{"formula": "the reaction CCHCHC* → CHCHC* + C* on Ir(211)", "xc": "r2SCAN+rVV10//rev-vdW-DF2", "remark": "the same calculation in rev-vdW-DF2 missed its lab check; a much lower path may exist", "E_a from the adsorbed reactant [eV]": 1.11}
{"formula": "wurtzite BeO", "sg": "P6₃mc, #186", "case": "C on the O site", "xc": "DD-RSH-CAM", "remark": "this charge state isn't settled", "distance between C and its nearest neighbor Be in the +1 charge state [angstrom]": 1.92, "magnitude of the C displacement from its lattice site for defect charge +1 [angstrom]": 0.02, "distance between C and its nearest neighbor Be in the 0 charge state [angstrom]": 1.74, "magnitude of the C displacement from its lattice site for defect charge 0 [angstrom]": 0.07, "distance between C and its nearest neighbor Be in the -1 charge state [angstrom]": 1.69, "magnitude of the C displacement from its lattice site for defect charge -1 [angstrom]": 0.10}
{"formula": "initially bare Mo(110), after adsorbing 10.7 F per nm²", "case": "0.84 nm² cell", "xc": "r2SCAN+rVV10", "remark": "from a provisional projection", "mean ICOHP in the starting surface of the molybdenum–molybdenum back bonds that remain intact, surface Mo subsequently bonded to 1 added F [eV]": -2.27, "final-state average ICOHP of the unbroken back bonds to Mo of surface Mo atoms having 1 added F neighbors [eV]": -2.26}
{"formula": "beta-Si3N4", "sg": "P63/m", "case": "vacancy of Si, charge -4", "xc": "DFT (r2SCAN)", "Bader atomic charge at a single Si site (distance to defect centre: 0.5 Å) [e]": 3.07, "Bader atomic charge at a single N site (distance to defect centre: 1.1 Å) [e]": -2.22, "Bader atomic charge at a single N site (distance to defect centre: 1.8 Å) [e]": -2.30, "⟨q_Bader⟩ over 2 N atoms at 2.1 Å from the defect centre [e]": -2.31, "Bader atomic charge at a single Si site (distance to defect centre: 2.7 Å) [e]": 3.08, "Bader atomic charge at a single N site (distance to defect centre: 3.0 Å) [e]": -2.23}
{"formula": "cubic Ge", "sg": "Fd3̄m, #227", "case": "coherent (111) twin boundary, ε_⊥ = +3% (tension positive), energies as enthalpies at the resulting constant normal stress", "xc": "DFT (r2SCAN)", "remark": "not checked against measurements", "planar fault energy [mJ/m²]": 28.9}
{"formula": "interstitial H at the metastable form of the coincidence interface of NiAl(110) with N-terminated wurtzite AlN(000-1)", "case": "solute coverage 1 atom per 0.93 nm², 8:11 coincidence cell, 12.4° rotation, AlN strained 3.7% and -2.7%", "xc": "DFT (r2SCAN)", "remark": "not checked against measurements; an idealized interface, with no sites tried inside the AlN; the clean interface may be only metastable", "most negative segregation energy from an interstitial site in bulk NiAl (negative if segregation is favoured) [eV]": -0.79}
{"formula": "RuSi", "sg": "Pm-3m", "case": "antiphase boundary on (110), with a shift of 1/2[1-11], after sliding sideways from the ideal structure", "xc": "DFT (r2SCAN)", "remark": "rough", "dilatation normal to the fault plane [angstrom]": 0.13}
{"formula": "amorphous InGaZnO4", "case": "12 O atoms (those within 4 Å of the defect) at interstitial H (charge -1; as H on metal; nearest metals Ga at 1.7 Å, Zn at 1.7 Å, Zn at 2.8 Å, Ga at 3.1 Å and Zn at 3.2 Å)", "xc": "DFT (r2SCAN)", "remark": "not checked against measurements; a learned potential made the glass; usually not the lowest form at this charge; without the cell's charged background, about 0.2 eV higher per unit of positive charge", "mean initial-state chemical shift in O 1s binding energy with respect to the same sites in the defect-free host [eV]": -0.12}
{"formula": "amorphous HfO₂ film surface with an areal OH density of 6.7/nm²", "case": "reaction O-H* + HfCpCl3 → O-Hf(C5H5)Cl2* + HCl (HfCpCl3 = trichloro(cyclopentadienyl)hafnium) at a full inhibitor layer of bis(dimethylamino)dimethylsilane (bound by SiMe2(NMe2)2 + H* → SiC4H12N* + C2H7N; 1.7 per nm²), 10 Pa gas pressure, 1.19 nm² cell", "xc": "transition-state theory on rev-vdW-DF2//r2SCAN+rVV10", "remark": "not checked against measurements; from a constrained structure, not a true saddle; one patch of a glass that a learned potential made; with estimated vibrations", "log₁₀ of the net reaction rate per surface site (s⁻¹) at 150 °C, side reactions ignored": -10.5, "log₁₀ of the net reaction rate per surface site (s⁻¹) at 250 °C, side reactions ignored": -8.4, "log₁₀ of the net reaction rate per surface site (s⁻¹) at 350 °C, side reactions ignored": -7.0}
{"formula": "bare NiAl(110)", "case": "surface Al atom (bonded to 6 Ni and 4 Al, and to Ni of the adsorbate; level with the adsorbate-free surface's top heavy atom; one of 2 alike) beside intact adsorbed Ni(CO)4, coverage 1.08 per nm²", "xc": "r2SCAN ΔSCF on r2SCAN+rVV10 geometries", "remark": "its lab check passed, but had no case like this; partly dissociated, with a bond stretched by over 18%; its calibration, in a metal, may not carry over; at best metastable, as a reacted form is lower", "Al 2p3/2 binding energy (referenced to the Fermi level, calibrated to one measured line) [eV]": 72.59}
{"formula": "In-Ga-Zn oxide (amorphous, 1:2:1 metal atomic ratio)", "case": "O vacancy (charge +1; the missing O was bonded to 1 In and 2 Ga; nearest metals Ga at 1.6 Å, Ga at 2.8 Å, In at 2.8 Å, In at 2.9 Å and Zn at 3.2 Å)", "xc": "HSE06 on r2SCAN geometries", "remark": "not checked against measurements; a learned potential made the glass; this form is never the stable one in HSE06", "In, Ga and H hyperfine-induced ESR width (SD of the full spectrum about its centre) [mT]": 132.5, "rms width of the whole ESR spectrum from In, Ga and H hyperfine coupling with the dominant nucleus omitted [mT]": 19.2, "spin participation ratio (as a fraction of a cell of about 170 atoms)": 0.020}
{"formula": "substitutional fluorine impurity (F_O) in an amorphous oxide of Ga and Zn in the atomic ratio 2:1", "case": "O position with first-shell Ga at 1.85, 1.90, 1.90 Å in the undefected host, E_F at the CB minimum, (1/2)F₂ and (1/2)O₂ as energy references", "xc": "HSE06 (relaxed in HSE06)", "remark": "a learned potential made the glass; not checked against measurements; one site in one model", "defect formation energy, q = +1 [eV]": 0.19, "defect formation energy, q = -1 [eV]": 0.30}